First-principles data

Compound, Symmetry, Method, Remark, Result
Mg14MnFeO16 (magnesium manganese iron oxide), "P4/mmm, no. 123", r2SCAN+U, -, electron m* (∥ c) 29 m_e
Tl2RuCl6 (thallium ruthenium chloride), "I4/mmm, no. 139", r2SCAN+rVV10, -, normalized first moment of the occupied Cl 3p projected density of states about the VBM -2.90 eV
Ba2Ag5Zn5, Pmmm, r²SCAN, -, reflectance (λ = 450 nm) 69 %; reflectance (λ = 550 nm) 70 %; reflectance (λ = 633 nm) 72 %; reflectance (λ = 650 nm) 71 %
CsTl4Br5 (cesium thallium bromide), "Immm, no. 71", r2SCAN+rVV10, -, Cs-site Vzz 5.67 ×10²¹ V/m²; EFG asymmetry (Cs) 0.92; Cs quadrupolar coupling magnitude 0.470 MHz; highest zero-field quadrupole resonance frequency of the Cs nuclei 0.091 MHz
GeNa2S4Si, "Pmn21, no. 31", r2SCAN shifted to the HSE06 gap, -, index of refraction for a-polarized light (589 nm) 2.80; index of refraction along b at a wavelength of 589 nm 2.21; index of refraction along c at a wavelength of 589 nm 2.31
Ca-Ir-Ga compound CaIr3Ga2, "P6/mmm, no. 191", r²SCAN, "metallic, and in good metals electrons carry most of the heat", bulk/shear modulus ratio 2.07; longitudinal wave velocity 4.84 km s⁻¹; shear sound velocity 2.62 km s⁻¹; mean sound velocity vm 2.93 km s⁻¹; characteristic Debye temperature Θ 338 K; glass limit of κ_lat 0.84 W/(m·K)
AcFeCoB2 (actinium iron cobalt boride), "I-4m2, no. 119", r²SCAN, -, imaginary part of the interband dielectric function at 3 eV 11; imaginary part of the interband dielectric function at 5 eV 7.9
Ac2AgNiO6 (actinium silver nickel oxide), "P21/c, no. 14", r2SCAN+U, -, first-neighbor distance r(Ni–O) 1.94 Å; first-neighbor distance r(Ag–O) 2.06 Å; first-neighbor distance r(Ac–O) 2.55 Å